Sn substituting for Sc in AlB2-type ScB2 [P6/mmm] (1 in 8) was studied in r2SCAN, where its density of states within about 0.4 eV of the Fermi energy equals 0.287 states/eV per atom. NdRu4Sb12 [Im-3] was studied in PBEsol, where its density of states within about 0.4 eV of the Fermi energy equals 0.819 states/eV per atom, its spin polarisation of the electronic states near the Fermi level equals 32.01 % and its largest single-site spin moment (m_max) equals 3.163 μ_B. Neutral Au on the Ag site (Au_Ag) in Au3Ag2In [#59] (cell size N_atoms = 24) was studied in rMS-RPBEl, where its density of states within about 0.4 eV of the Fermi energy equals 0.268 states/eV per atom. A Pt substitutional on Pd (Pt_Pd) in ScPdP [#157] (1 of 9 replaced) was studied in rMS-RPBEl (remark: doubtful: the average over energy may be far from the value at the Fermi level itself, and can even change the other way), where its density of states within about 0.4 eV of the Fermi energy equals 0.227 states/eV per atom. A Zn substitutional on Au (Zn_Au) in HfAu2Al [#225] (1 of 16 replaced) was studied in PBEsol, where its density of states within about 0.4 eV of the Fermi energy equals 0.319 states/eV per atom. A Mo substitutional on W (Mo_W) in HfWRuC [#187] (1 of 8 replaced) was studied in OFR2, where its density of states within about 0.4 eV of the Fermi energy equals 0.546 states/eV per atom. Neutral Nb on the Pd site (Nb_Pd) in NbPt5Pd2 [#139] (cell size N_atoms = 32) was studied in r2SCAN, where its density of states within about 0.4 eV of the Fermi energy equals 0.727 states/eV per atom. A neutral Ca monovacancy (V_Ca) in Sr2CaCu2 [#127] (cell size N_atoms = 30) was studied in SG4, where its density of states within about 0.4 eV of the Fermi energy equals 0.651 states/eV per atom. Within optB86b-vdW, FeCoNiB3 [#8] is found to have a density of states within about 0.4 eV of the Fermi energy of 0.501 states/eV per atom, a spin polarisation of the electronic states near the Fermi level of -7.53 % and a largest single-site spin moment (m_max) of 0.852 μ_B. Within PBEsol, O substituting for N in Ga4NPAs2 [Pmm2] (1 in 4) is found to have a density of states within about 0.4 eV of the Fermi energy of 0.094 states/eV per atom. Within TPSS, a Ga substitutional on Ir (Ga_Ir) in IrO2 (iridium oxide) [#136] (1 of 8 replaced) is found to have a density of states within about 0.4 eV of the Fermi energy of 0.458 states/eV per atom. Neutral Ge on the Pd site (Ge_Pd) in Sr2Pd3Ge [#166] (cell size N_atoms = 24) was studied in PBEsol, where its density of states within about 0.4 eV of the Fermi energy equals 0.442 states/eV per atom. A La substitutional on Nb (La_Nb) in Nb3S4 [#176] (16.7% La-doped) was studied in HSE12s, where its density of states within about 0.4 eV of the Fermi energy equals 0.270 states/eV per atom. Neutral Sn on the Ag site (Sn_Ag) in MgAgSn [#216] (cell size N_atoms = 24) was studied in HSE06, where its density of states within about 0.4 eV of the Fermi energy equals 0.264 states/eV per atom. Sc2PdCu [#225] was studied in rVV10+U, where its density of states within about 0.4 eV of the Fermi energy equals 0.819 states/eV per atom. Within r2SCAN+SOC, an Al substitutional on Ge (Al_Ge) (site 2 of 7) in Sn3Ge7Si6 [#8] (1 of 14 replaced) is found to have a density of states within about 0.4 eV of the Fermi energy of 0.096 states/eV per atom. Within HISS, an O substitutional on F (O_F) in cubic perovskite potassium iron(II) fluoride (16.7% O-doped) is found to have a density of states within about 0.4 eV of the Fermi energy of 0.201 states/eV per atom, a spin polarisation of the electronic states near the Fermi level of -100 % and a total magnetization of the cell of 9 μ_B. A neutral Ge monovacancy (V_Ge) (site 5 of 8) in SnGe8C [#8] (cell size N_atoms = 30) was studied in HSE06 (remark: doubtful: the cells may differ in a second way, such as a distortion that only some of them made, so their differences needn't come from the stated change), where its density of states within about 0.4 eV of the Fermi energy equals 0.177 states/eV per atom. Within r2SCAN, a neutral Cr monovacancy (V_Cr) in CrPt2Al [#123] (cell size N_atoms = 32) is found to have a density of states within about 0.4 eV of the Fermi energy of 0.466 states/eV per atom, a spin polarisation of the electronic states near the Fermi level of 39.10 %, a total magnetization of the cell of 27.3 μ_B and a largest single-site spin moment (m_max) of 3.514 μ_B. Within vdW-DF2, a vanadium substitutional on Mo in MoNi2Si3 [#26] (1 of 4 replaced) is found to have a density of states within about 0.4 eV of the Fermi energy of 0.365 states/eV per atom. Within LDA, a Co substitutional on Fe (Co_Fe) in TiFeO4 [#119] (1 of 5 replaced) is found to have a density of states within about 0.4 eV of the Fermi energy of 0.474 states/eV per atom, a spin polarisation of the electronic states near the Fermi level of -49.11 %, a total magnetization of the cell of 12.42 μ_B and a largest single-site spin moment (m_max) of 2.469 μ_B. A Cu substitutional on Ni (Cu_Ni) in Mg3Ni4P4 [#12] (1 of 12 replaced) was studied in HSE06, where its density of states within about 0.4 eV of the Fermi energy equals 0.259 states/eV per atom. Within HSE06, neutral Rh on the Zr site (Rh_Zr) in ZrIrRhIn [#119] (cell size N_atoms = 32) is found to have a density of states within about 0.4 eV of the Fermi energy of 0.254 states/eV per atom. W3ReS7Se [#156] was studied in HISS, where its density of states within about 0.4 eV of the Fermi energy equals 0.158 states/eV per atom. A neutral Ni monovacancy (V_Ni) (site 1 of 4) in Sc3Ni8Sn [#8] (cell size N_atoms = 36) was studied in HISS, where its density of states within about 0.4 eV of the Fermi energy equals 0.507 states/eV per atom. LaPt4Ni [#162] was studied in PBEsol, where its density of states within about 0.4 eV of the Fermi energy equals 0.752 states/eV per atom. Within BEEF-vdW, C substituting for N (site 2 of 2) in Sc4ZnN3 [P63/mmc] (5.56% C) is found to have a density of states within about 0.4 eV of the Fermi energy of 0.419 states/eV per atom. A neutral Ag vacancy in AgAu3Cu2Sn2 [Pm] (32-atom cell) was studied in HSEsol, where its density of states within about 0.4 eV of the Fermi energy equals 0.289 states/eV per atom. Within r2SCAN, W2Co4NiPt [#65] is found to have a density of states within about 0.4 eV of the Fermi energy of 0.869 states/eV per atom and a WCo2Pt–WCo2Ni mixing energy (P4/mmm endmembers as reference) of -3.101 meV/atom. Ti2Si3 [#69] was studied in LDA, where its density of states within about 0.4 eV of the Fermi energy equals 0.362 states/eV per atom. Within LDA, an As substitutional on Sn (As_Sn) (8-fold site) in Y2Sc4Sn3O2 [#139] (1 of 9 replaced) is found to have a density of states within about 0.4 eV of the Fermi energy of 0.561 states/eV per atom. A neutral In monovacancy (V_In) (site 2 of 5) in Ag3In5Sn [#8] (cell size N_atoms = 27) was studied in LDA, where its density of states within about 0.4 eV of the Fermi energy equals 0.419 states/eV per atom.